Task: estimate the DFT-LDA result for SrPtAs (P63/mmc).
Answer: enthalpy of formation -1.02 eV atom⁻¹

Q: What does DFT (PBEsol) give for Cs2MoOBr5 (I4mm) (on the lattice of Cs2MoOCl5) (remark: without LO-TO splitting)?
A: The maximum zone-center phonon frequency (no LO-TO splitting) is 949 cm-1.

Task: estimate the DFT (PBEsol) result for NiCu2Al3 (P-3m1).
Answer: incompressibility 148 GPa

Task: estimate the PET-OMat-S (machine-learned potential) result for Ag3AuSn2 (P-3m1).
Answer: minimum optical phonon frequency ω_min at the Γ point (imaginary modes negative) 14.53 cm-1

Q: What does DFT (PBEsol) give for MgRh5 (P-62m)?
A: The density of states within about 0.2 eV of the Fermi energy is 1.217 states/eV per atom, the arithmetic mean of the Voigt and Reuss shear moduli is 100.6 GPa, the modulus of elasticity (Hill average) is 261.6 GPa, the elastic constant C11 is 366.4 GPa, the elastic constant C12 is 146.6 GPa and the elastic constant C13 is 137.6 GPa.

Task: estimate the HSE06 hybrid DFT result for NaLi3Se2 (P-4m2) (on the lattice of NaLi3Te2).
Answer: computed energy gap 3.10 eV

Q: What does DFT-LDA give for Rb2SnBrI3 (Immm)?
A: The atomic volume is 43.4 Å³/atom.

Task: estimate the HSE06 hybrid DFT result for MgAgGaSe3 (Cm).
Answer: enthalpy of formation -0.84 eV atom⁻¹

Q: What does AM05 give for Au4In7Sn (P-43m)?
A: The enthalpy of formation is -0.24 eV atom⁻¹.

Task: estimate the DFT (PBEsol) result for Cs2H2S (C2/c) (remark: doubtful).
Answer: hole effective mass m_h* harmonically averaged over directions 1.847 mₑ

Q: What does SCAN0 give for AlBN2 (R3m) (at 3 GPa)?
A: The computed energy gap is 5.57 eV.

Task: estimate the PET-OMAD-S (machine-learned potential) result for Rb4H3I (Pm-3m).
Answer: atomic volume 36.9 Å³/atom

Q: What does MACE-MPA-0+D3(BJ) (machine-learned potential) give for Lu2HfZrN2O4 (C2)?
A: The minimum optical phonon frequency ω_min at the Γ point (imaginary modes negative) is 78.74 cm-1.

Task: estimate the MACE-MPA-0 (machine-learned potential) result for PtNi2Si4 (R-3m).
Answer: atomic volume 13.9 Å³/atom

Task: estimate the r2SCAN meta-GGA result for ZrNiSi2 (P4/nmm).
Answer: enthalpy of formation -0.68 eV atom⁻¹

Task: estimate the G0W0+BSE result for Zn3SSe2 (I-4m2) (+0.8% biaxial strain in the (001) plane).
Answer: refractive index n at 589 nm with electron-hole interaction 2.748

Task: estimate the r2SCAN meta-GGA result for CdHgSnSiBi4 (I-4).
Answer: enthalpy of formation 0.16 eV atom⁻¹

Q: What does r2SCAN meta-GGA give for PtTe (R3m)?
A: The minimum optical phonon frequency ω_min at the Γ point (imaginary modes negative) is 76.85 cm-1.

Q: What does SOGGA11 give for ZrTa3SiGe3Te4 (Cm) (remark: doubtful: it includes the strain energy of another functional's geometry)?
A: The enthalpy of formation is -0.52 eV atom⁻¹.

Q: What does HSE06 hybrid DFT give for MoAg2Cu (I4/mmm) (remark: without LO-TO splitting)?
A: The maximum zone-center phonon frequency (no LO-TO splitting) is 219 cm-1.

Q: What does MACE-MPA-0+D3(BJ) (machine-learned potential) give for AlAsSiS (P3m1)?
A: The enthalpy of formation is -0.50 eV atom⁻¹.

Q: What does PET-OMat-S+D3(BJ) (machine-learned potential) give for Sn3PtS6Se2 (P3m1) (+2.4% uniaxial strain along [11-20], other dimensions held)?
A: The minimum optical phonon frequency ω_min at the Γ point (imaginary modes negative) is 12.07 cm-1.

Task: estimate the MS-B86bl result for Ca3STe2 (P-3m1).
Answer: atomic volume 30.3 Å³/atom

Q: What does HSE06 hybrid DFT give for CaPbGa2O5 (Cm)?
A: The computed energy gap is 2.57 eV.

Task: estimate the SOGGA result for YFe2Ga2C (P4/mmm) (+1.5% biaxial strain in the (001) plane).
Answer: atomic volume 13.4 Å³/atom

Q: What does r²SCAN+D3(BJ) give for Zr2PdGa (P4/mmm) (remark: doubtful)?
A: The mean magnitude of the group velocity on the Fermi surface is 3.494 10⁵ m/s.

Task: estimate the DFT (PBEsol) result for BaCu2GeS4 (P3121).
Answer: minimum optical phonon frequency ω_min at the Γ point (imaginary modes negative) 47.38 cm-1

Q: What does TASK give for AgPbF6 (P-1)?
A: The density of states within about 0.2 eV of the Fermi energy is 0.486 states/eV per atom.

Q: What does r2SCAN meta-GGA give for 15R-zinc(II) sulfide (+1.5% biaxial strain in the (0001) plane) (remark: doubtful: a label or description may not fit the structure that was computed)?
A: The direction-averaged lattice contribution to the thermal conductivity at 300 K is 27.69 W/mK, the lattice thermal conductivity perpendicular to the c axis at 300 K is 28.38 W/mK, the κ_ph ∥ c at 300 K is 26.31 W/mK and the average κ_L at 300 K (isotopically pure) is 29.76 W/mK.
In experiments on unstrained ZnS (F-43m), the thermal conductivity is 27.2 W/(m K) (298 K, multispectral-grade CVD). In experiments on unstrained ZnS (sphalerite, F-43m), the thermal conductivity is 26.6 W/(m K) (single crystal, 273 K). In experiments on unstrained ZnS (wurtzite, P63mc), the thermal conductivity is 27 W/(m K) (in the basal plane).

Task: estimate the WC result for Hf3TaC4 (P4/mmm).
Answer: computed energy gap 0.00 eV

Q: What does PET-OMat-S (machine-learned potential) give for Ca4AlAs (P4/mmm) (remark: without LO-TO splitting)?
A: The maximum zone-center phonon frequency (no LO-TO splitting) is 223 cm-1.

Task: estimate the DFT-LDA result for InSn2 (Pnnm) (remark: doubtful: it includes the strain energy of another functional's geometry).
Answer: enthalpy of formation 0.14 eV atom⁻¹